{"formula": "AlN(0001) with 75% OH and 25% H₂O on the top-layer Al sites", "case": "Cl atom (no bond to the surface; accepting 3 H bonds from O) of reacted HCl (split into Cl (with no bond to the surface) and H (on O)), at a coverage of 1.00/nm²", "xc": "r2SCAN ΔSCF on r2SCAN+rVV10 geometries", "remark": "not checked against measurements; the slab has an unscreened polarization field; the surface is metastable, as it has a lower form; other products may be lower", "ΔBE(Cl 2p3/2) vs. Cl bonded to H in HCl(g) [eV]": -4.77, "initial-state contribution to the Cl 2p3/2 core-level shift relative to Cl bonded to H in gas-phase HCl [eV]": -2.50, "electronic relaxation part of the chlorine 2p3/2 XPS shift, referenced to Cl attached to H in HCl vapour [eV]": -2.27}
{"formula": "beta-gallium sesquioxide", "case": "(In_Ga–Li_Ga) defect complex, charge -1, spin 1/2, on the Ga site with 4 O at a mean 1.84 Å and the Ga site with 6 O at a mean 2.00 Å, about C1 symmetry, nucleus: In with 6 O at 2.06 to 2.21 Å, part of the defect, 2.17 Å from the atom with the most spin", "xc": "PBEsol on HSE06 geometries", "remark": "the isotropic part lacks core polarization", "¹¹⁵In isotropic hyperfine constant [MHz]": -110, "axial hyperfine parameter b for indium-115 (with A∥ = a + 2b) [MHz]": -2.12}
{"formula": "clean Si(001)-2×1, with its top two layers of Ge", "case": "band of the Ge-H stretch of GeH bonded to three Ge (one mode per cell) at the reacting site after the step AsH3(g) → AsH2* + H* (at the two atoms of one dimer (bare Ge and bare Ge)), slab model with a cell area of 2.4 nm²", "xc": "PBEsol", "remark": "not checked against measurements; the product may have lower forms", "IR band intensity per simulation cell (electric field along the surface normal) [km/mol]": 15}
{"formula": "germanium", "case": "(P_Ge–Sb_Ge) defect complex, most stable geometry for each charge state", "xc": "HSE06", "hydrostatic strain-induced shift in formation energy for charge state q = 0 at ΔV/V = -1.5% [meV]": 54, "hydrostatic strain-induced shift in formation energy for charge state q = 0 at ΔV/V = +1.5% [meV]": -55, "change in defect formation energy at -2% biaxial strain in the (001) plane, most favorable orientation, charge state 0 [meV]": 72, "change in defect formation energy at +2% biaxial strain in the (001) plane, most favorable orientation, charge state 0 [meV]": -115, "E_form(ε = -1%) − E_form(ε = 0), uniaxial σ ∥ [110], q = 0, lowest-energy orientation [meV]": -9, "E_form(ε = +1%) − E_form(ε = 0), uniaxial σ ∥ [110], q = 0, lowest-energy orientation [meV]": -56}
{"formula": "amorphous indium gallium zinc oxide with an atomic ratio of In:Ga:Zn = 2:1:3", "case": "Zn atom (neighbours O at 1.88, 1.92, 2.10 and 2.11 Å; nearest metal Zn at 2.76 Å; 2.46 Å from the defect) at interstitial H (charge +1; as a hydroxyl; nearest metals Zn at 2.4 Å, Zn at 2.5 Å, Zn at 2.6 Å, Ga at 2.9 Å and Zn at 3.2 Å)", "xc": "r2SCAN", "remark": "such values missed their lab check; a learned potential made the glass; includes a lasting rearrangement of the glass", "nuclear quadrupole coupling constant C_Q of ⁶⁷Zn [MHz]": -33.3, "EFG asymmetry parameter η": 0.55}
{"formula": "hydroxylated α-cristobalite SiO₂(101) (single silanols, 4.9 OH/nm²)", "case": "band of the antisymmetric C-H stretch of CH3 bonded to Si (6 modes per cell) at the reacting site before the step O-SiMe3* + SiCl4 → O-SiCl3* + SiMe3Cl (earlier: SiMe3(NMe2) binds at O-H and loses NMe2 as HNMe2), slab model with a cell area of 1.6 nm²", "xc": "r2SCAN+rVV10", "remark": "not checked against measurements", "IR band intensity per simulation cell (electric field along the surface normal) [km/mol]": 17}
{"formula": "AlP", "sg": "F-43m", "case": "in tension along [100], other stresses relaxed", "xc": "r2SCAN", "transverse strain perpendicular to the loading direction and to [010] at 15% tensile strain [%]": -3.7, "transverse strain perpendicular to the loading direction and to [010] at 17.5% tensile strain [%]": -4.1, "transverse strain perpendicular to the loading direction and to [010] at 20% tensile strain [%]": -4.4, "transverse strain perpendicular to the loading direction and to [010] at 22.5% tensile strain [%]": -4.7, "transverse strain perpendicular to the loading direction and to [010] at 25% tensile strain [%]": -4.8, "transverse strain perpendicular to the loading direction and to [010] at 27.5% tensile strain [%]": -4.9}
{"formula": "gallium zinc oxide (amorphous, 1 Ga per 2 Zn)", "case": "O atom (bonded to 2 Ga and 2 Zn at 1.89 to 2.21 Å), quenched sample no. 7, free of defects", "xc": "r2SCAN with semicore states", "remark": "such values missed their lab check; a learned potential made the glass", "¹⁷O quadrupole coupling C_Q (eQV_zz/h) [MHz]": -3.06}
{"formula": "Sn on Ga's site near the interface of amorphous Al2O3 on amorphous InGa3Zn2O8", "case": "2.2 Å into the amorphous InGa3Zn2O8 from interface 1, at a site bonded to 4 O", "xc": "HISS", "remark": "one site in one model; shallow levels aren't counted", "most stable charge state over the full EF range of the a-InGa₃Zn₂O₈ bandgap [e]": 1}
{"formula": "prereaction complex for gas-phase formation of Ru(OH)₃Cl and HCl from Ru(OH)₂Cl₂ and H₂O by protonolysis", "case": "spin multiplicity 1", "xc": "PBE0-D3(BJ)//ωB97X-D3(BJ)", "remark": "not checked against measurements", "relative enthalpy ΔH at 298 K (isolated reactants taken as zero) [kJ/mol]": -89.7}
{"formula": "gaseous SiH2(NEt2)", "case": "name: (diethylamido)dihydridosilicon", "xc": "binary-encounter-Bethe (BEB) theory on G0W0 levels//ωB97X-D3(BJ)", "remark": "this method missed its lab check", "total electron ionization (EI) cross-section maximum [Å²]": 18.6}
{"formula": "GeSe with an amorphous structure", "case": "reaction Ge-Se + HF → Ge-F + H-Se of one molecule with one Ge-Se bond, a single typical 2.4 Å bond between the attacked Ge (bound to 4 Se) and the leaving Se (bound to 2 Ge, bond angle 98°)", "xc": "rev-vdW-DF2 on r2SCAN+rVV10 geometries", "remark": "not checked against measurements; a learned potential made the glass", "energy of the pre-reaction complex relative to the gas-phase molecule and the bare glass [eV]": -0.12}
{"formula": "copper", "sg": "No. 225", "case": "substitutional Zn-Cl pair (both on Cu sites), 108-site cell, d_pair = 3.60 Å, site-to-site distance 3.57 Å, 4 host neighbors in common", "xc": "r2SCAN", "shortest Cl-Cu interatomic distance [Å]": 2.61, "offset Δr(Cl) from the lattice site [Å]": 0.01}
{"formula": "m-phase ZrO₂ with P21/c symmetry", "case": "epitaxially strained to the (101) plane of the polar phase at +3% biaxial strain, in its own lowest-energy orientation", "xc": "PBEsol", "remark": "not checked against measurements", "energy referenced to the polar Pca21 film [meV per formula unit]": -59.5}
{"formula": "bare monoclinic HfO2(001)", "case": "C atom (bonded to 3 H and N; one of 2 alike) of intact adsorbed SiMe3(NMe2), coverage 0.95 per nm²", "xc": "r2SCAN ΔSCF on r2SCAN+rVV10 geometries", "remark": "not checked against measurements; the surface is metastable, as it has a lower form; a bond of the surface opens", "C 1s CLS (reference: C bonded to 3 H and 1 N in gaseous TMSDMA) [eV]": 0.27, "initial-state contribution to the C 1s core-level shift relative to C bonded to 3 H and N in gas-phase SiMe3(NMe2) [eV]": 1.49, "final-state term of ΔEB(C 1s) relative to C bonded to 3 H and N in gaseous (CH3)3SiN(CH3)2 [eV]": -1.22}
{"formula": "InSb (F-43m) with Sc on 3.12% of the In sites (4.5×10²⁰ cm⁻³)", "case": "periodic array of neutral dopants, at the undoped r2SCAN+rVV10 lattice, no spin-orbit coupling", "xc": "r2SCAN", "remark": "not checked against measurements", "CB group velocity divided by that of the pristine host, corrected for supercell folding and taken at the level one electron per impurity atom would reach": 0.90, "unfolded CB spectral weight at EF assuming 1 e⁻ per dopant [%]": 91, "scandium admixture in the conduction band at the level reached if each dopant gave one electron [%]": 6.9, "projection of the pristine host conduction band onto the atom the dopant replaces, at the Fermi energy assuming one electron per dopant [%]": 1.7}